{"formula": "O2RbSc", "case": "thin (110)-oriented layer, slab thickness of about 10 Å, indexed in the ordered cell, Rb atoms nearest the surface replaced with Cs", "xc": "SCAN+rVV10", "electron affinity [eV]": 1.23}
{"formula": "Ba3PoSe2(10-10) surface", "sg": "P-3m1", "case": "4.1-Å-thick slab", "xc": "HSE06", "electron affinity [eV]": 2.16}
{"formula": "scheelite-type KO4Tc(001) surface", "case": "6.3-Å-thick slab", "xc": "LDA", "electron affinity [eV]": 4.17}
{"formula": "F2HTl(100) surface", "sg": "I4/mcm", "case": "14.6-Å-thick slab", "xc": "LDA", "electron affinity [eV]": 3.76}
{"formula": "CdCs2GeTe4(100) surface", "sg": "I-42m", "case": "18.0-Å-thick slab", "xc": "TM", "electron affinity [eV]": 3.96}
{"formula": "BIn2P3(100) surface", "sg": "I-4m2", "case": "3.7-Å-thick slab", "xc": "mTASK", "electron affinity [eV]": 3.37}
{"formula": "ClCoF", "sg": "P2_1/m", "case": "2D sheet, 2-layer-thick film", "xc": "HSE06", "electron affinity [eV]": 3.67}
{"formula": "F6MgMn2(0001) surface", "sg": "R-3", "case": "10.1-Å-thick slab", "xc": "r2SCAN", "electron affinity [eV]": 3.09}
{"formula": "AsGaNa(001) surface", "sg": "C2/m", "case": "14.2-Å-thick slab", "xc": "TASK", "electron affinity [eV]": 1.17}
{"formula": "F3Na(11-20) surface", "sg": "R-3m", "case": "3.7-Å-thick slab", "xc": "PBEsol", "electron affinity [eV]": 6.14}
{"formula": "Cs4KH5", "sg": "R-3m", "case": "(11-20) surface, 8.6 Å film", "xc": "N12-SX", "electron affinity [eV]": 0.83}
{"formula": "MoS4Te2W2", "sg": "Cm", "case": "2D sheet, 2-layer-thick film", "xc": "HSE06+D3", "remark": "doubtful", "electron affinity [eV]": 3.06}